Simulation summary

According to r2SCAN meta-GGA, Zr6Si in I4/mcm has a density of 6.22 g/cm³, an energy above competing phases of 77 meV/atom, a cohesive energy of 5.82 eV/atom and a states at Fermi level of 0.90 per eV per atom.
According to r2SCAN+rVV10, V2Au3P3 in C2/m has a density of 10.82 g/cm³, an energy above competing phases of 74 meV/atom, a cohesive energy of 4.42 eV/atom and a states at Fermi level of 0.24 per eV per atom.
According to r2SCAN meta-GGA, YFeZnGe2 in P3m1 has a density of 6.00 g/cm³, an energy above competing phases of 164 meV/atom, a cohesive energy of 3.93 eV/atom and a states at Fermi level of 0.19 per eV per atom.
According to r2SCAN meta-GGA, YScZrO5 in P-1, no. 2 has a density of 4.97 g/cm³ and a cohesive energy of 7.28 eV/atom.
According to r2SCAN meta-GGA, Ta3Mo3C in P4/nmm, no. 129 has a density of 13.13 g/cm³, an energy above competing phases of 124 meV/atom, a cohesive energy of 7.17 eV/atom and a states at Fermi level of 0.40 per eV per atom.
At the r2SCAN+rVV10 level, BBi in Cmme, no. 67 shows a density of 9.39 g/cm³, an energy above competing phases of 309 meV/atom, a cohesive energy of 4.12 eV/atom and a states at Fermi level of 0.30 per eV per atom.
According to r2SCAN+rVV10, Cu2Mo2S5 in P-1, no. 2 has a density of 5.18 g/cm³, an energy above competing phases of 33 meV/atom, a cohesive energy of 4.66 eV/atom and a states at Fermi level of 0.10 per eV per atom.
According to r2SCAN+rVV10, Ti2VTeSe4 in P-1 has a density of 5.61 g/cm³, an energy above competing phases of 13 meV/atom, a cohesive energy of 4.67 eV/atom and a states at Fermi level of 0.08 per eV per atom.
At the r2SCAN meta-GGA level, Sc6Os7Al16 in Fm-3m shows a density of 7.18 g/cm³, an energy above competing phases of 3 meV/atom, a cohesive energy of 5.43 eV/atom and a states at Fermi level of 0.44 per eV per atom.
At the r2SCAN meta-GGA level, BC6N in R3m, no. 160 shows a density of 3.51 g/cm³, an energy above competing phases of 214 meV/atom and a cohesive energy of 7.21 eV/atom.
According to r2SCAN+U+rVV10, FePdSbO5 in P-1, no. 2 has a density of 6.66 g/cm³ and a states at Fermi level of 0.099 per eV per atom.
According to r2SCAN meta-GGA, Ta6ReCo6 in R-3m has a density of 14.86 g/cm³, an energy above competing phases of 62 meV/atom, a cohesive energy of 6.61 eV/atom and a states at Fermi level of 0.76 per eV per atom.
Experiment gives TeO2 (P41212) a cohesive energy of 3.57 eV per atom (heats of formation). Experiment gives TeO2 (paratellurite, P41212) a density of 6 g/cm³ (293 K). According to r2SCAN+rVV10, TeO2 in C2/c, no. 15 has a density of 5.77 g/cm³ and a cohesive energy of 3.84 eV/atom.
In the lab, In2O (phase not stated) shows a density of 6.99 g/cm³. According to r2SCAN meta-GGA, In2O in P-3m1 has a density of 6.61 g/cm³, an energy above competing phases of 285 meV/atom, a cohesive energy of 3.29 eV/atom and a states at Fermi level of 0.20 per eV per atom.
According to r2SCAN meta-GGA, NaAl(SeO4)2 in C2/m, no. 12 has a density of 3.68 g/cm³, an energy above competing phases of -16 meV/atom and a cohesive energy of 4.16 eV/atom.
As measured, CuGaSe2 (I-42d) has a density of 5.56 g/cm³ (chalcopyrite) and a cohesive energy of 3.456 eV per atom (mass spectrometry). According to r2SCAN+rVV10, chalcopyrite CuGaSe2 has a density of 5.62 g/cm³, an energy above competing phases of -39 meV/atom and a cohesive energy of 3.70 eV/atom.
At the r2SCAN+U+rVV10 level, SnVO2 in Pc, no. 7 shows a density of 5.83 g/cm³, an energy above competing phases of 57 meV/atom and a states at Fermi level of 0.09 per eV per atom.
In experiments on Pd7Se4 (P21212), the density is 9.39 g/cm³ (annealed at 405 C). According to r2SCAN meta-GGA, Pd7Se4 in P21212 has a density of 9.12 g/cm³, an energy above competing phases of -6 meV/atom, a cohesive energy of 3.83 eV/atom and a states at Fermi level of 0.44 per eV per atom.
According to r2SCAN+rVV10, SnMoN2 in Ima2 has a density of 7.21 g/cm³, an energy above competing phases of 22 meV/atom, a cohesive energy of 5.12 eV/atom and a states at Fermi level of 0.09 per eV per atom.
According to r2SCAN meta-GGA, MgNpRuO6 in Cmm2, no. 35 has a density of 7.23 g/cm³, an energy above competing phases of 18 meV/atom, a cohesive energy of 5.67 eV/atom and a states at Fermi level of 0.14 per eV per atom.
At the r2SCAN meta-GGA level, Sc2C in P-3m1, no. 164 shows a density of 3.13 g/cm³, an energy above competing phases of 26 meV/atom, a cohesive energy of 5.78 eV/atom and a states at Fermi level of 0.44 per eV per atom.
Experiment gives IrSbSe (P213) a density of 11.04 g/cm³ (pyrite type, 298 K, ordered, X-ray density). At the r2SCAN+rVV10 level, ullmannite-type IrSbSe shows a density of 10.92 g/cm³, an energy above competing phases of -129 meV/atom and a cohesive energy of 4.92 eV/atom.
At the r2SCAN meta-GGA level, Ba2AgC in P-1, no. 2 shows a density of 4.91 g/cm³, an energy above competing phases of 21 meV/atom, a cohesive energy of 3.81 eV/atom and a states at Fermi level of 0.63 per eV per atom.
At the r2SCAN+rVV10 level, Ca5P3 in P6_3/mcm, no. 193 shows a density of 2.50 g/cm³, an energy above competing phases of -31 meV/atom, a cohesive energy of 4.01 eV/atom and a states at Fermi level of 0.05 per eV per atom.
At the r2SCAN+rVV10 level, AgZn3ScSe5 in R3m, no. 160 shows a density of 5.50 g/cm³, an energy above competing phases of 11 meV/atom and a cohesive energy of 3.59 eV/atom.
In the lab, SnTe (Fm-3m) shows a density of 6.15 g/cm³ (solid at the melting point) and a cohesive energy of 568 kJ/mol (heats of formation). According to r2SCAN+rVV10, rock-salt SnTe in Fm-3m has a density of 6.46 g/cm³, an energy above competing phases of -39 meV/atom, a cohesive energy of 3.27 eV/atom and a states at Fermi level of 0.00 per eV per atom.
At the r2SCAN meta-GGA level, La2ThFe3Co10Ni2 in C2, no. 5 shows a density of 8.70 g/cm³, an energy above competing phases of 148 meV/atom, a cohesive energy of 4.70 eV/atom and a states at Fermi level of 0.73 per eV per atom.
According to r2SCAN meta-GGA, Ca2TiReO6 in P2_1/c, no. 14 has a density of 5.96 g/cm³ and an energy above competing phases of 15 meV/atom.
At the r2SCAN meta-GGA level, Y4GaN5 in P2_1/c, no. 14 shows a density of 5.74 g/cm³, an energy above competing phases of 101 meV/atom and a cohesive energy of 5.92 eV/atom.
According to r2SCAN meta-GGA, Sr2Pr2FeGa2ReO12 in C2/c, no. 15 has a density of 7.13 g/cm³ and an energy above competing phases of 45 meV/atom.
According to r2SCAN+rVV10, ZnGaSnSb3 in Cm, no. 8 has a density of 5.68 g/cm³, an energy above competing phases of 7 meV/atom and a cohesive energy of 2.88 eV/atom.
At the r2SCAN meta-GGA level, MgBe6C2N2 in I4/mmm, no. 139 shows a density of 2.69 g/cm³, an energy above competing phases of 161 meV/atom and a cohesive energy of 5.03 eV/atom.